Relaxed structures from a DFT study of an In vacancy near the interface of pseudomorphic In0.5Ga0.5As on InP(001)

They can include metastable forms and reference structures, such as a clean host or a free molecule. Learned potentials proposed many of the starting structures, and made any amorphous part.

A periodic cell (As56Ga24In71P40, charge -1), relaxed in HSE06:
191
Lattice="11.8138 0 0 0 11.8138 0 0 0 35.5036" pbc="T T T"
As 4.375 1.565 0.743
As 10.282 1.565 0.743
As 1.53 4.342 0.743
As 7.437 4.343 0.743
As 4.376 7.472 0.743
As 10.282 7.473 0.743
As 1.53 10.249 0.743
As 7.437 10.249 0.743
In 0 0.001 2.186
In 5.907 0 2.186
Ga 2.953 2.954 2.219
Ga 8.86 2.954 2.218
In -0.001 5.907 2.186
In 5.906 5.907 2.186
Ga 2.953 8.861 2.218
Ga 8.86 8.861 2.218
As 1.597 1.461 3.674
As 7.504 1.461 3.674
As 4.309 4.447 3.674
As 10.216 4.447 3.674
As 1.597 7.368 3.674
As 7.503 7.368 3.674
As 4.309 10.353 3.674
As 10.216 10.354 3.674
In -0.001 2.954 5.131
In 5.906 2.954 5.131
In -0.001 8.861 5.131
In 5.907 8.86 5.131
Ga 2.953 0 5.156
Ga 8.86 0.001 5.156
Ga 2.953 5.908 5.156
Ga 8.86 5.907 5.156
As 4.322 1.477 6.614
As 10.229 1.478 6.615
As 1.583 4.431 6.614
As 7.49 4.43 6.615
As 4.322 7.384 6.615
As 10.228 7.385 6.614
As 1.584 10.337 6.615
As 7.491 10.337 6.614
In -0.001 0 8.098
In 5.907 0 8.096
Ga 2.953 2.954 8.079
Ga 8.86 2.954 8.08
In 5.907 5.907 8.098
In 11.813 5.908 8.096
Ga 2.953 8.861 8.08
Ga 8.86 8.861 8.081
As 1.592 1.486 9.556
As 7.499 1.484 9.556
As 4.314 4.422 9.556
As 10.221 4.424 9.556
As 1.59 7.392 9.556
As 7.497 7.393 9.557
As 4.315 10.329 9.556
As 10.223 10.328 9.557
Ga 2.955 0.001 11.022
In 0 2.956 11.04
In 5.906 2.951 11.04
Ga 2.951 5.907 11.022
Ga 8.859 5.909 11.023
In 0.002 8.861 11.045
In 5.904 8.86 11.045
Ga 8.861 11.813 11.023
As 4.322 1.46 12.501
As 10.233 1.461 12.495
As 1.583 4.447 12.501
As 7.487 4.447 12.494
As 4.316 7.366 12.5
As 10.23 7.368 12.499
As 1.59 10.355 12.5
As 7.49 10.353 12.499
Ga 2.953 2.954 13.95
Ga 8.86 2.954 13.938
Ga 8.86 8.861 13.947
In 0.009 0.007 14.006
In 0.001 5.91 14.012
In 5.896 5.9 14.006
Ga 2.953 8.861 13.957
In 5.905 11.811 14.012
As 1.607 1.509 15.448
As 7.497 1.517 15.434
As 4.299 4.399 15.448
As 10.222 4.39 15.434
As 7.501 7.405 15.426
As 10.218 10.317 15.426
As 1.586 7.423 15.453
As 4.32 10.298 15.453
Ga 8.875 0.016 16.877
Ga 2.952 5.922 16.897
Ga 8.845 5.891 16.876
Ga 2.954 11.799 16.897
In 11.806 2.943 16.96
In 5.914 2.965 16.96
In 5.92 8.828 16.972
In 11.799 8.893 16.972
As 10.248 7.29 18.349
As 7.472 10.431 18.35
As 4.402 1.355 18.37
As 10.296 1.363 18.379
As 7.424 4.545 18.379
As 1.504 4.553 18.37
As 4.386 7.26 18.39
As 1.52 10.462 18.39
In 2.953 2.954 19.934
In 8.86 2.954 19.902
In 2.953 8.861 19.906
In 11.771 5.94 20.039
In 5.949 11.781 20.039
In 5.984 5.981 20.079
In 11.736 11.741 20.079
P 7.564 7.57 21.214
P 10.156 10.152 21.214
P 1.466 1.491 21.403
P 7.409 1.5 21.434
P 4.439 4.417 21.403
P 10.311 4.408 21.434
P 1.462 7.437 21.43
P 4.444 10.284 21.43
In 8.772 5.998 22.788
In 6.013 8.769 22.814
In 11.706 8.953 22.814
In 8.948 11.724 22.788
In 11.81 2.95 22.901
In 5.91 2.958 22.901
In 2.954 5.918 22.863
In 2.952 11.804 22.863
P 4.427 1.466 24.349
P 10.325 1.454 24.336
P 1.479 4.442 24.349
P 7.395 4.455 24.336
P 4.448 7.388 24.328
P 10.325 7.384 24.317
P 1.458 10.334 24.328
P 7.395 10.338 24.317
In 0.003 0.002 25.805
In 2.953 2.954 25.811
In 8.86 2.954 25.79
In 5.903 5.906 25.805
In 11.797 5.926 25.792
In 2.953 8.861 25.782
In 8.86 8.861 25.788
In 5.923 11.796 25.792
P 1.475 1.478 27.293
P 7.383 1.476 27.28
P 4.431 4.431 27.292
P 10.337 4.433 27.28
P 1.477 7.386 27.278
P 7.382 7.386 27.285
P 4.429 10.336 27.278
P 10.337 10.336 27.285
In 8.861 0 28.748
In 8.858 5.908 28.748
In 0.001 8.862 28.747
In 5.905 8.86 28.747
In 5.909 2.949 28.75
In 11.81 2.959 28.75
In 2.949 5.91 28.751
In 2.957 11.812 28.751
P 4.426 1.483 30.236
P 10.331 1.485 30.234
P 1.48 4.425 30.236
P 7.388 4.423 30.234
P 4.423 7.392 30.235
P 10.333 7.391 30.232
P 1.482 10.33 30.235
P 7.387 10.331 30.232
In 0 0.001 31.683
In 5.908 -0.001 31.686
In 2.953 2.954 31.721
In 8.86 2.954 31.722
In 5.906 5.907 31.683
In 11.812 5.909 31.686
In 2.953 8.861 31.722
In 8.86 8.861 31.718
P 1.47 1.456 33.187
P 7.377 1.456 33.188
P 4.436 4.452 33.187
P 10.342 4.452 33.188
P 1.47 7.363 33.188
P 7.377 7.363 33.185
P 4.436 10.358 33.188
P 10.342 10.359 33.185
In 0 2.954 34.636
In 5.906 2.954 34.636
In -0.001 8.862 34.636
In 5.907 8.86 34.636
In 2.953 0.001 34.684
In 8.86 0 34.683
In 2.953 5.907 34.684
In 8.859 5.908 34.683

A periodic cell (As112Ga48In143P80, charge +3), relaxed in HSE06:
383
Lattice="11.8138 11.8138 0 -11.8138 11.8138 0 0 0 35.5036" pbc="T T T"
As -1.535 1.571 0.745
As 1.534 4.339 0.747
As -7.441 7.478 0.746
As -1.537 7.478 0.746
As 4.369 7.476 0.747
As -4.372 10.246 0.748
As 1.532 10.246 0.745
As 7.441 10.247 0.746
As -7.443 13.384 0.75
As -1.537 13.382 0.747
As 4.37 13.385 0.744
As -4.373 16.151 0.749
As 1.535 16.153 0.746
As 7.442 16.156 0.743
As -1.536 19.291 0.748
As 1.536 22.061 0.748
In -0.001 0.001 2.175
Ga -2.955 2.954 2.225
Ga 2.951 2.953 2.229
In -5.907 5.907 2.176
In -0.003 5.907 2.175
In 5.904 5.906 2.177
Ga -8.859 8.86 2.228
Ga -2.954 8.859 2.229
Ga 2.95 8.86 2.227
Ga 8.859 8.86 2.227
In -5.908 11.813 2.178
In -0.003 11.812 2.178
In 5.904 11.815 2.174
Ga -2.955 14.764 2.23
Ga 2.953 14.766 2.228
In -0.001 17.72 2.177
As -1.598 4.452 3.67
As 4.308 4.452 3.674
As -4.309 7.356 3.673
As 1.596 7.357 3.671
As -7.502 10.358 3.674
As -1.597 10.356 3.675
As 4.309 10.36 3.669
As 10.217 10.36 3.67
As -10.217 13.264 3.672
As -4.309 13.261 3.676
As 1.598 13.263 3.671
As 7.504 13.265 3.669
As -1.596 16.264 3.672
As 4.311 16.265 3.671
As -4.31 19.171 3.671
As 1.6 19.169 3.672
In -0.001 2.952 5.109
In -5.904 8.856 5.113
In 0 8.854 5.114
In 5.905 8.857 5.108
In -5.909 14.762 5.11
In 0.001 14.761 5.111
In 5.908 14.764 5.11
In 0.001 20.671 5.106
Ga -2.954 5.9 5.156
Ga 2.95 5.903 5.155
Ga -8.861 11.81 5.154
Ga -2.954 11.805 5.159
Ga 2.954 11.809 5.155
Ga 8.86 11.811 5.152
Ga -2.954 17.715 5.152
Ga 2.956 17.715 5.155
As -4.32 4.413 6.609
As 1.582 4.416 6.609
As -1.582 7.381 6.61
As 4.321 7.389 6.604
As -10.228 10.321 6.606
As -4.319 10.316 6.616
As 1.588 10.321 6.608
As 7.491 10.323 6.604
As -7.492 13.293 6.608
As -1.58 13.289 6.608
As 4.326 13.293 6.606
As 10.228 13.296 6.604
As -4.322 16.227 6.605
As 1.59 16.225 6.608
As -1.582 19.2 6.602
As 4.328 19.198 6.608
In -0.002 5.897 8.074
Ga -2.948 8.843 8.077
Ga -8.855 8.854 8.064
Ga 2.955 8.853 8.071
In -11.813 11.811 8.058
In -5.909 11.804 8.065
In 0.004 11.803 8.069
In 5.909 11.807 8.066
Ga -8.864 14.76 8.068
Ga -2.955 14.753 8.062
Ga 2.959 14.757 8.071
Ga 8.862 14.758 8.072
In -5.912 17.711 8.057
In 0.002 17.713 8.058
In 5.911 17.712 8.069
Ga -2.952 20.666 8.059
As 4.313 4.426 9.54
As 1.593 7.376 9.546
As -7.5 10.328 9.547
As -1.579 10.318 9.547
As 4.319 10.333 9.546
As 10.222 10.333 9.534
As -10.226 13.281 9.545
As -4.313 13.276 9.541
As 1.604 13.272 9.547
As 7.5 13.278 9.548
As -1.586 16.23 9.533
As 4.325 16.231 9.548
As -4.317 19.187 9.532
As 1.6 19.182 9.536
As -1.592 4.417 9.553
As -4.309 7.361 9.554
In 0.002 2.943 11.01
Ga -2.949 5.885 11.023
Ga 2.947 5.894 11.001
In -5.899 8.852 10.997
In 0.014 8.85 11.02
In 5.912 8.851 10.994
Ga -8.86 11.809 11
Ga -2.955 11.786 10.989
Ga 2.963 11.8 11.018
Ga 8.864 11.8 11
In -5.915 14.751 10.988
In 0.006 14.751 10.989
In 5.915 14.756 11.014
Ga -2.965 17.695 10.973
Ga 2.961 17.709 10.997
In 0.015 20.677 10.974
As -1.579 19.176 12.435
As -4.313 4.403 12.51
As 1.582 4.43 12.486
As -1.58 7.366 12.485
As 4.316 7.381 12.472
As -10.234 10.333 12.483
As -4.321 10.332 12.481
As 1.61 10.327 12.505
As 7.492 10.335 12.484
As -1.566 13.244 12.455
As -7.494 13.276 12.479
As 4.336 13.27 12.496
As 10.22 13.271 12.491
As -4.326 16.236 12.47
As 1.6 16.226 12.473
As 4.338 19.17 12.477
In 5.867 5.878 13.926
Ga -2.949 8.849 13.921
Ga -8.826 8.864 13.893
Ga -2.976 14.694 13.857
Ga -8.863 14.757 13.916
Ga 2.964 14.753 13.933
In -0.006 17.709 13.896
Ga -2.939 20.638 13.864
In 0.003 0.006 13.959
In -5.892 5.895 13.972
In -0.001 5.9 13.97
Ga 2.976 8.846 13.961
In -5.912 11.802 13.952
In 0.008 11.792 13.969
In 5.916 11.802 13.982
Ga 8.868 14.736 13.969
As -1.553 16.138 15.34
As -1.596 4.403 15.433
As 4.302 4.399 15.424
As -4.301 7.399 15.419
As 1.596 7.399 15.43
As -7.504 10.308 15.426
As -1.594 10.3 15.416
As 10.168 10.29 15.434
As -10.219 13.311 15.426
As -4.312 13.299 15.415
As 1.616 13.292 15.423
As 4.324 16.202 15.428
As 1.633 19.148 15.38
As -4.331 19.24 15.398
As 4.359 10.299 15.468
As 7.515 13.251 15.481
Ga -3.257 17.388 16.497
In 0.306 20.952 16.636
Ga -2.963 11.783 16.845
In 0.011 2.967 16.914
Ga -2.948 5.91 16.87
Ga 2.937 5.893 16.86
In -5.884 8.863 16.899
In -0.004 8.853 16.917
Ga 2.965 11.795 16.881
Ga -8.821 11.853 16.853
In -5.921 14.746 16.896
In -0.012 14.692 16.915
In 5.927 14.76 16.928
Ga 3.015 17.72 16.876
In 5.927 8.837 17
Ga 8.884 11.785 16.964
As -1.536 13.151 18.347
As 1.522 16.329 18.299
As -4.37 4.528 18.354
As 1.531 4.528 18.364
As -1.535 7.293 18.355
As 4.338 7.296 18.361
As -4.369 10.423 18.353
As 1.53 10.426 18.351
As -10.233 10.474 18.415
As -7.429 13.209 18.376
As 4.4 13.177 18.356
As 10.278 13.228 18.37
As -4.358 16.338 18.367
As 4.406 19.104 18.351
As 7.524 10.327 18.553
In -2.961 2.985 19.931
In 2.955 2.975 19.918
In 5.935 5.996 19.936
In -8.792 8.856 19.908
In -2.949 8.857 19.914
In 2.924 8.869 19.929
In -2.932 14.716 19.886
In 2.972 14.744 19.92
As -2.826 20.615 19.917
In -5.887 5.904 19.976
In -0.008 5.917 19.966
In -5.886 11.811 19.962
In 0.006 11.793 19.975
In 5.895 11.821 20.038
In 11.75 11.813 19.968
In 0.279 17.495 20.224
P 7.473 7.602 21.328
P 1.449 1.487 21.401
P -1.472 4.422 21.419
P -4.434 7.413 21.415
P 1.461 7.41 21.417
P -7.368 10.33 21.417
P -1.476 10.315 21.414
P 4.389 10.337 21.428
P 10.168 10.272 21.368
P -4.431 13.327 21.408
P 1.451 13.332 21.407
P 7.354 13.359 21.424
P -1.515 16.238 21.407
P 4.414 16.244 21.406
P -7.334 16.271 21.387
P 1.492 19.286 21.44
In -0.001 2.965 22.909
In -2.955 5.919 22.883
In 2.962 5.923 22.864
In -5.895 8.871 22.914
In -0.008 8.865 22.92
In 5.897 8.945 22.92
In -8.864 11.828 22.867
In -2.953 11.817 22.872
In 2.922 11.843 22.9
In 8.78 11.858 22.906
In -5.905 14.791 22.898
In -0.006 14.765 22.938
In 5.878 14.802 22.933
In 2.979 17.732 22.92
In -2.948 17.807 22.864
In -0.071 20.69 22.913
P 1.491 4.447 24.344
P 4.448 7.396 24.329
P -7.389 13.303 24.34
P 10.326 13.286 24.343
P -4.424 16.306 24.315
P 1.443 22.176 24.322
P -4.435 4.456 24.363
P -7.384 7.405 24.372
P -1.486 7.385 24.365
P -4.425 10.359 24.359
P 1.467 10.356 24.365
P 7.37 10.373 24.4
P -1.498 13.296 24.361
P 4.408 13.304 24.369
P 1.468 16.271 24.362
P -1.494 19.213 24.387
In -0.012 0.015 25.842
In -2.962 2.963 25.835
In 2.954 2.966 25.832
In 0.004 5.913 25.833
In 5.906 5.929 25.836
In -2.956 8.871 25.841
In 2.96 8.874 25.827
In -5.912 11.832 25.83
In -0.008 11.826 25.85
In -2.962 14.807 25.822
In 2.924 20.695 25.827
In -5.908 5.921 25.855
In 8.845 8.885 25.875
In 5.88 11.846 25.873
In 2.942 14.783 25.855
In -0.002 17.732 25.863
P 1.473 1.489 27.294
P -1.476 4.437 27.293
P 4.433 4.445 27.291
P -4.434 7.4 27.307
P 1.482 7.394 27.289
P 7.372 7.395 27.315
P 4.418 10.346 27.313
P -7.399 10.355 27.284
P -1.483 10.35 27.305
P 10.336 10.356 27.315
P -4.437 13.319 27.283
P 1.464 13.305 27.31
P 7.379 13.31 27.312
P -1.487 16.259 27.308
P 4.423 16.26 27.309
P 1.469 19.218 27.308
In -0.004 2.963 28.779
In -2.954 5.915 28.778
In 2.953 5.918 28.778
In -5.921 8.877 28.774
In 0.002 8.869 28.774
In 5.897 8.874 28.794
In -8.866 11.826 28.78
In -2.963 11.835 28.774
In 2.941 11.825 28.792
In 8.852 11.83 28.795
In -5.911 14.782 28.779
In -0.011 14.779 28.79
In 5.9 14.784 28.791
In -2.961 17.733 28.796
In 2.947 17.737 28.791
In -0.006 20.688 28.796
P -4.426 4.436 30.249
P 1.481 4.432 30.241
P -7.393 7.406 30.248
P -1.481 7.399 30.24
P -4.434 10.346 30.236
P -7.392 13.309 30.242
P -1.492 13.307 30.249
P 4.419 13.308 30.25
P 1.475 16.249 30.249
P -1.482 1.496 30.251
P 4.419 7.397 30.252
P -10.333 10.343 30.251
P 1.474 10.336 30.25
P 7.384 10.34 30.254
P -4.431 16.245 30.252
P -1.486 19.215 30.255
In -0.003 0.01 31.71
In -2.957 2.964 31.746
In 2.95 2.962 31.741
In -5.91 5.919 31.706
In -0.002 5.914 31.702
In 5.901 5.914 31.711
In -8.864 8.871 31.748
In -2.959 8.871 31.73
In 2.947 8.867 31.746
In -5.912 11.824 31.704
In -0.009 11.821 31.706
In 5.9 11.823 31.711
In -2.96 14.775 31.749
In 2.947 14.777 31.745
In -0.005 17.729 31.713
In 8.855 8.869 31.751
P -1.471 4.46 33.194
P 4.432 4.455 33.197
P -4.436 7.373 33.19
P 1.467 7.366 33.195
P -7.379 10.367 33.196
P -1.478 10.362 33.192
P 4.432 10.364 33.197
P 10.342 10.365 33.198
P -10.343 13.277 33.196
P -4.441 13.274 33.197
P 1.466 13.275 33.194
P 7.375 13.277 33.195
P -1.475 16.27 33.199
P 4.434 16.274 33.193
P -4.44 19.181 33.199
P 1.469 19.183 33.198
In -0.002 2.959 34.647
In -5.908 8.866 34.646
In -0.006 8.864 34.645
In 5.902 8.865 34.649
In -5.911 14.771 34.65
In -0.004 14.77 34.65
In 5.903 14.774 34.646
In -2.956 5.914 34.691
In 2.949 5.91 34.695
In -8.863 11.819 34.696
In -2.958 11.816 34.695
In 2.948 11.818 34.694
In 8.857 11.819 34.695
In -2.958 17.724 34.699
In 2.951 17.725 34.696
In -0.003 20.679 34.651

A periodic cell (As112Ga48In143P80, charge +2, net moment 1 μB), relaxed in HSE06:
383
Lattice="11.8138 11.8138 0 -11.8138 11.8138 0 0 0 35.5036" pbc="T T T"
As -1.534 1.572 0.743
As 1.535 4.34 0.746
As -7.439 7.478 0.745
As -1.536 7.478 0.745
As 4.37 7.476 0.746
As -4.371 10.246 0.749
As 1.532 10.246 0.745
As 7.441 10.248 0.745
As -7.442 13.383 0.748
As -1.536 13.38 0.749
As 4.371 13.385 0.744
As -4.373 16.151 0.749
As 1.536 16.153 0.747
As 7.443 16.156 0.742
As -1.535 19.29 0.747
As 1.537 22.061 0.747
In -0.001 0.001 2.176
Ga -2.954 2.954 2.226
Ga 2.952 2.952 2.23
In -5.906 5.906 2.179
In -0.002 5.907 2.178
In 5.903 5.905 2.179
Ga -8.859 8.859 2.229
Ga -2.954 8.857 2.232
Ga 2.95 8.859 2.229
Ga 8.859 8.859 2.228
In -5.908 11.812 2.181
In -0.002 11.81 2.183
In 5.905 11.814 2.177
Ga -2.955 14.763 2.232
Ga 2.953 14.765 2.23
In -0.001 17.719 2.179
As -1.596 4.45 3.673
As 4.309 4.449 3.676
As -4.307 7.353 3.677
As 1.596 7.355 3.675
As -7.501 10.355 3.677
As -1.595 10.352 3.68
As 4.31 10.357 3.672
As 10.218 10.357 3.671
As -10.216 13.262 3.674
As -4.309 13.259 3.679
As 1.6 13.261 3.675
As 7.506 13.264 3.671
As -1.595 16.261 3.675
As 4.313 16.263 3.675
As -4.309 19.169 3.672
As 1.601 19.168 3.674
In -0.001 2.947 5.116
In 0 8.848 5.125
In -5.905 8.852 5.12
In 5.906 8.854 5.114
In -5.91 14.757 5.119
In 0.001 14.758 5.118
In 5.91 14.76 5.118
In 0.001 20.668 5.113
Ga -2.952 5.896 5.163
Ga 2.951 5.899 5.161
Ga -8.861 11.806 5.16
Ga -2.954 11.802 5.166
Ga 2.956 11.806 5.162
Ga 8.861 11.808 5.157
Ga -2.954 17.713 5.158
Ga 2.956 17.712 5.161
As -4.317 4.408 6.617
As 1.583 4.411 6.614
As -1.581 7.373 6.621
As 4.324 7.384 6.609
As -10.228 10.317 6.611
As -4.319 10.312 6.622
As 1.59 10.316 6.615
As 7.494 10.319 6.608
As -7.492 13.287 6.615
As -1.58 13.286 6.614
As 4.33 13.288 6.613
As 10.231 13.289 6.61
As -4.321 16.224 6.61
As 1.59 16.222 6.613
As -1.581 19.196 6.607
As 4.328 19.194 6.614
In -0.001 5.885 8.089
Ga -2.951 8.837 8.088
Ga 2.959 8.848 8.081
In -5.912 11.796 8.078
In 0.004 11.798 8.078
In 5.914 11.802 8.077
Ga -8.866 14.753 8.079
Ga -2.955 14.751 8.073
Ga 2.961 14.752 8.08
Ga 8.865 14.751 8.083
In -5.909 17.707 8.07
In 0.003 17.708 8.069
In 5.912 17.707 8.078
Ga -2.95 20.663 8.07
Ga 2.956 20.661 8.075
In 0.001 23.616 8.071
As 4.313 4.419 9.547
As 10.225 10.323 9.546
As -4.315 13.272 9.548
As -1.587 16.227 9.544
As -4.313 19.182 9.542
As 1.598 19.176 9.547
As -1.585 4.399 9.569
As -4.313 7.356 9.566
As 1.595 7.37 9.553
As -7.502 10.319 9.558
As -1.58 10.313 9.553
As 4.327 10.322 9.554
As -10.227 13.272 9.555
As 1.604 13.267 9.552
As 7.509 13.269 9.559
As 4.327 16.225 9.554
In -0.004 2.913 11.042
Ga -2.947 5.876 11.03
Ga 2.948 5.887 11.012
In -5.912 8.838 11.02
In 0.013 8.844 11.029
In 5.923 8.845 11.014
Ga -8.867 11.797 11.017
Ga -2.958 11.782 11
Ga 2.967 11.793 11.022
Ga 8.871 11.792 11.022
In -5.917 14.744 11.002
In 0.006 14.747 11
In 5.919 14.749 11.02
Ga -2.957 17.699 10.996
Ga 2.963 17.703 11.01
In 0.009 20.661 10.997
As -4.305 4.392 12.513
As 1.58 4.421 12.493
As -1.582 7.361 12.492
As 4.319 7.372 12.482
As -10.238 10.32 12.498
As -4.327 10.327 12.488
As 1.61 10.323 12.507
As 7.507 10.322 12.503
As -1.57 13.242 12.462
As 10.239 13.224 12.534
As -7.498 13.267 12.488
As 4.341 13.259 12.497
As -4.328 16.232 12.476
As 1.601 16.219 12.477
As -1.579 19.169 12.467
As 4.32 19.165 12.503
In 5.872 5.871 13.944
Ga -2.952 8.847 13.93
Ga -8.872 14.744 13.928
Ga -2.975 14.697 13.872
Ga 2.973 14.747 13.933
In 0.024 17.716 13.926
Ga -2.913 20.655 13.919
Ga 2.952 20.667 13.938
In -5.886 5.887 13.972
In -0.002 5.892 13.978
Ga 2.978 8.843 13.966
In -5.918 11.792 13.968
In 0.01 11.79 13.974
In 5.926 11.795 13.988
Ga 8.875 14.717 13.973
In -0.001 23.554 14.037
As -1.549 16.139 15.341
As -1.596 4.393 15.437
As 4.295 4.391 15.428
As -4.305 7.397 15.424
As 1.594 7.397 15.431
As -7.51 10.298 15.435
As -1.596 10.302 15.419
As -10.227 13.296 15.435
As -4.318 13.298 15.419
As 1.619 13.289 15.421
As 4.345 16.185 15.421
As -4.33 19.234 15.407
As 1.603 19.17 15.431
As 4.361 10.295 15.469
As 7.531 13.234 15.486
As -1.574 21.997 15.535
Ga -3.219 17.411 16.528
Ga 3.002 17.701 16.839
In 0.003 2.948 16.924
Ga -2.95 5.904 16.869
Ga 2.933 5.889 16.864
In -5.899 8.849 16.914
In -0.005 8.854 16.918
Ga 8.909 11.738 16.94
Ga -8.866 11.806 16.86
Ga -2.962 11.791 16.852
Ga 2.97 11.797 16.879
In -5.934 14.735 16.904
In 0.005 14.709 16.915
In 5.939 14.744 16.927
In 5.931 8.834 17.004
In 0.036 20.519 17.053
As -4.372 10.424 18.349
As 1.527 10.431 18.348
As -1.541 13.175 18.343
As 1.53 16.341 18.291
As 4.373 19.103 18.35
As -4.372 4.527 18.354
As 1.527 4.521 18.364
As -1.539 7.293 18.353
As 4.332 7.297 18.361
As -10.286 10.414 18.375
As -7.453 13.187 18.369
As 4.39 13.187 18.359
As 10.273 13.205 18.372
As -4.37 16.338 18.359
As 7.522 10.332 18.549
In -2.958 2.976 19.92
In 2.958 2.968 19.915
In 5.935 5.997 19.934
In -8.808 8.897 19.911
In -2.951 8.863 19.91
In 2.921 8.874 19.925
In -2.915 14.763 19.895
In 2.953 14.775 19.913
In 0.108 17.804 19.905
As -2.831 20.616 19.92
In -5.901 5.919 19.957
In -0.009 5.915 19.961
In -5.879 11.828 19.956
In -0.001 11.809 19.962
In 5.891 11.825 20.028
In 11.78 11.794 19.951
P 7.459 7.603 21.334
P -1.467 16.346 21.303
P 1.45 1.488 21.4
P -1.475 4.42 21.414
P -4.436 7.415 21.407
P 1.457 7.412 21.414
P -7.351 10.346 21.416
P -1.476 10.325 21.407
P 4.384 10.346 21.425
P 10.173 10.28 21.363
P -4.419 13.347 21.396
P 1.445 13.346 21.394
P 7.35 13.361 21.419
P -7.337 16.272 21.384
P 4.414 16.253 21.398
P 1.478 19.296 21.402
In -2.934 17.801 22.827
In -0.002 2.965 22.901
In -2.958 5.921 22.871
In 2.96 5.924 22.856
In -5.892 8.877 22.908
In -0.011 8.873 22.91
In 5.889 8.949 22.915
In -8.858 11.833 22.861
In -2.949 11.836 22.861
In 2.913 11.858 22.886
In 8.782 11.858 22.893
In -5.898 14.797 22.891
In -0.013 14.844 22.859
In 5.874 14.81 22.92
In 2.947 17.747 22.872
In -0.056 20.694 22.888
P 1.488 4.45 24.34
P -7.397 7.406 24.347
P 4.441 7.401 24.328
P -10.368 10.369 24.317
P -7.385 13.312 24.337
P -1.483 13.343 24.315
P 10.322 13.289 24.339
P -4.414 16.317 24.302
P 1.464 16.288 24.344
P -4.438 4.461 24.357
P -1.488 7.389 24.357
P -4.419 10.37 24.35
P 1.463 10.367 24.356
P 7.367 10.379 24.394
P 4.404 13.313 24.361
P -1.494 19.222 24.366
In -0.011 0.019 25.832
In -2.965 2.968 25.825
In 2.956 2.972 25.824
In -5.919 5.932 25.835
In 0.002 5.919 25.823
In 5.911 5.936 25.821
In -8.886 8.885 25.812
In -2.955 8.881 25.83
In 2.954 8.883 25.818
In -5.908 11.838 25.821
In -0.015 11.858 25.817
In -2.956 14.815 25.803
In 2.933 14.798 25.834
In -0.006 17.746 25.843
In 8.849 8.887 25.856
In 5.876 11.853 25.86
P 1.473 1.494 27.288
P -1.478 4.442 27.287
P 4.437 4.453 27.284
P -4.438 7.407 27.295
P 1.479 7.4 27.284
P 7.374 7.402 27.307
P -7.397 10.359 27.276
P -1.479 10.369 27.286
P 4.416 10.353 27.306
P 10.335 10.36 27.307
P -4.43 13.328 27.273
P 1.462 13.316 27.297
P 7.376 13.315 27.306
P -1.486 16.269 27.297
P 4.419 16.268 27.298
P 1.469 19.225 27.298
In -0.004 2.968 28.77
In -2.958 5.922 28.767
In 2.953 5.924 28.768
In -5.921 8.883 28.764
In -0.001 8.883 28.759
In 5.896 8.879 28.784
In -8.865 11.83 28.771
In -2.961 11.842 28.763
In 2.937 11.834 28.779
In 8.851 11.834 28.785
In -5.907 14.787 28.768
In -0.012 14.789 28.779
In 5.895 14.792 28.78
In -2.96 17.739 28.785
In 2.945 17.743 28.78
In -0.006 20.693 28.785
P -1.483 1.5 30.245
P -4.428 4.442 30.242
P 1.482 4.437 30.235
P -7.393 7.411 30.242
P -1.482 7.408 30.229
P 4.419 7.402 30.246
P -10.332 10.348 30.245
P 1.473 10.343 30.243
P 7.383 10.344 30.248
P -4.432 10.352 30.229
P -7.389 13.314 30.235
P -1.49 13.314 30.243
P 4.417 13.313 30.243
P -4.43 16.25 30.246
P 1.475 16.255 30.244
P -1.486 19.22 30.25
In -0.004 0.013 31.704
In -2.958 2.968 31.738
In 2.951 2.965 31.733
In -5.911 5.923 31.7
In -0.004 5.921 31.692
In 5.901 5.918 31.705
In -8.864 8.874 31.742
In -2.959 8.876 31.724
In 2.946 8.872 31.739
In 8.854 8.873 31.745
In -5.911 11.828 31.697
In -0.009 11.826 31.701
In 5.898 11.828 31.703
In -2.959 14.779 31.743
In 2.946 14.781 31.739
In -0.006 17.733 31.708
P -1.471 4.464 33.188
P 4.433 4.458 33.193
P -4.436 7.376 33.186
P 1.466 7.37 33.19
P -7.377 10.37 33.192
P -1.478 10.365 33.189
P 4.431 10.367 33.193
P 10.342 10.368 33.194
P -10.342 13.28 33.191
P -4.44 13.276 33.194
P 1.466 13.278 33.192
P 7.375 13.28 33.191
P -1.474 16.273 33.197
P 4.434 16.276 33.19
P -4.44 19.184 33.196
P 1.47 19.186 33.195
In -0.002 2.962 34.642
In -5.908 8.868 34.645
In -0.006 8.867 34.643
In 5.901 8.867 34.647
In -5.911 14.772 34.647
In -0.004 14.772 34.649
In 5.903 14.776 34.645
In -0.003 20.681 34.648
In -2.956 5.916 34.688
In 2.948 5.912 34.691
In -8.863 11.821 34.693
In -2.958 11.817 34.693
In 2.947 11.82 34.693
In 8.856 11.821 34.692
In -2.958 17.725 34.697
In 2.951 17.727 34.694
